DFT results

We ran r2SCAN meta-GGA on SrMnOS (space group No. 186) and found that its gain of the lowest order found, collinear or not, over the try's own is 12.0 meV per magnetic atom, its gain of a non-collinear order with the crystal held is 11.4 meV per magnetic atom, its angle between the nearest spins that lie on no one line is 120 °, its gain of a non-collinear order over the lowest collinear one is 10.3 meV per magnetic atom, its gain of a non-coplanar order over the lowest flat or collinear one is 0.0 meV per magnetic atom and its lead of the lowest order, collinear or not, over parallel spins is 109 meV per magnetic atom.
We ran r2SCAN meta-GGA on TlV5Se8 (space group No. 8) and found that its gain of the lowest order found, collinear or not, over the try's own is 0.0 meV per magnetic atom, its gain of a non-collinear order with the crystal held is 0.0 meV per magnetic atom, its gain of a non-collinear order over the lowest collinear one is 0.0 meV per magnetic atom, its gain of a non-coplanar order over the lowest flat or collinear one is 0.0 meV per magnetic atom, its lead of the lowest order, collinear or not, over parallel spins is 0.0 meV per magnetic atom and its magnetisation with spins free to turn is 0.39 T.
We ran r2SCAN+U on YMo(BO3)2 (space group R-3) and found that its gain of the lowest order found, collinear or not, over the try's own is 0.0 meV per magnetic atom, its gain of a non-collinear order with the crystal held is 0.0 meV per magnetic atom, its gain of a non-collinear order over the lowest collinear one is 0.0 meV per magnetic atom, its gain of a non-coplanar order over the lowest flat or collinear one is 0.0 meV per magnetic atom, its lead of the lowest order, collinear or not, over parallel spins is 1 meV per magnetic atom and its magnetisation with spins free to turn is 0.00 T.
When TlMnRhSe3 (space group No. 160) is calculated with r2SCAN meta-GGA, the gain of the lowest order found, collinear or not, over the try's own is 18.2 meV per magnetic atom, the gain of a non-collinear order with the crystal held is 15.0 meV per magnetic atom, the angle between the nearest spins that lie on no one line is 120 °, the gain of a non-collinear order over the lowest collinear one is 13.5 meV per magnetic atom, the gain of a non-coplanar order over the lowest flat or collinear one is 0.0 meV per magnetic atom and the lead of the lowest order, collinear or not, over parallel spins is 150 meV per magnetic atom.
When KCr5S8 (space group No. 12) is calculated with r2SCAN meta-GGA, the gain of the lowest order found, collinear or not, over the try's own is 0.0 meV per magnetic atom, the gain of a non-collinear order with the crystal held is 0.0 meV per magnetic atom, the gain of a non-collinear order over the lowest collinear one is 0.0 meV per magnetic atom, the gain of a non-coplanar order over the lowest flat or collinear one is 0.0 meV per magnetic atom, the lead of the lowest order, collinear or not, over parallel spins is 12 meV per magnetic atom and the magnetisation with spins free to turn is 0.00 T.
When Zn2FeInO5 (space group No. 194) is calculated with r2SCAN+U, the gain of the lowest order found, collinear or not, over the try's own is 15.3 meV per magnetic atom, the gain of a non-collinear order with the crystal held is 18.6 meV per magnetic atom, the angle between the nearest spins that lie on no one line is 120 °, the gain of a non-collinear order over the lowest collinear one is 15.3 meV per magnetic atom, the gain of a non-coplanar order over the lowest flat or collinear one is 0.0 meV per magnetic atom and the lead of the lowest order, collinear or not, over parallel spins is 220 meV per magnetic atom.
We ran r2SCAN meta-GGA on SrMnSbF (space group No. 129) and found that its gain of the lowest order found, collinear or not, over the try's own is 0.0 meV per magnetic atom, its gain of a non-collinear order with the crystal held is 0.0 meV per magnetic atom, its gain of a non-collinear order over the lowest collinear one is 0.0 meV per magnetic atom, its gain of a non-coplanar order over the lowest flat or collinear one is 0.0 meV per magnetic atom, its lead of the lowest order, collinear or not, over parallel spins is 347 meV per magnetic atom and its magnetisation with spins free to turn is 0.00 T.
When CdMn3S4 (space group No. 121) is calculated with r2SCAN meta-GGA, the gain of the lowest order found, collinear or not, over the try's own is 12.6 meV per magnetic atom, the gain of a non-collinear order with the crystal held is 14.2 meV per magnetic atom, the angle between the nearest spins that lie on no one line is 122 °, the gain of a non-collinear order over the lowest collinear one is 12.6 meV per magnetic atom, the gain of a non-coplanar order over the lowest flat or collinear one is 0.0 meV per magnetic atom and the lead of the lowest order, collinear or not, over parallel spins is 146 meV per magnetic atom.
When LiMnOF (space group No. 156) is calculated with r2SCAN+U, the gain of the lowest order found, collinear or not, over the try's own is 10.3 meV per magnetic atom, the gain of a non-collinear order with the crystal held is 15.1 meV per magnetic atom, the angle between the nearest spins that lie on no one line is 120 °, the gain of a non-collinear order over the lowest collinear one is 10.3 meV per magnetic atom, the gain of a non-coplanar order over the lowest flat or collinear one is 0.0 meV per magnetic atom and the lead of the lowest order, collinear or not, over parallel spins is 133 meV per magnetic atom.
When LiMnInS3 (space group No. 160) is calculated with r2SCAN meta-GGA, the gain of the lowest order found, collinear or not, over the try's own is 15.4 meV per magnetic atom, the gain of a non-collinear order with the crystal held is 17.1 meV per magnetic atom, the angle between the nearest spins that lie on no one line is 120 °, the gain of a non-collinear order over the lowest collinear one is 15.4 meV per magnetic atom, the gain of a non-coplanar order over the lowest flat or collinear one is 0.0 meV per magnetic atom and the lead of the lowest order, collinear or not, over parallel spins is 159 meV per magnetic atom.
We ran r2SCAN+U on LuMnFeO4 (space group No. 160) and found that its gain of the lowest order found, collinear or not, over the try's own is 1.2 meV per magnetic atom, its gain of a non-collinear order with the crystal held is 4.6 meV per magnetic atom, its angle between the nearest spins that lie on no one line is 60 °, its gain of a non-collinear order over the lowest collinear one is 1.2 meV per magnetic atom, its gain of a non-coplanar order over the lowest flat or collinear one is 0.0 meV per magnetic atom and its lead of the lowest order, collinear or not, over parallel spins is 144 meV per magnetic atom.
We ran r2SCAN meta-GGA on KMnRhS3 (space group R3m) and found that its gain of the lowest order found, collinear or not, over the try's own is 17.4 meV per magnetic atom, its gain of a non-collinear order with the crystal held is 19.7 meV per magnetic atom, its angle between the nearest spins that lie on no one line is 120 °, its gain of a non-collinear order over the lowest collinear one is 17.4 meV per magnetic atom, its gain of a non-coplanar order over the lowest flat or collinear one is 0.0 meV per magnetic atom and its lead of the lowest order, collinear or not, over parallel spins is 178 meV per magnetic atom.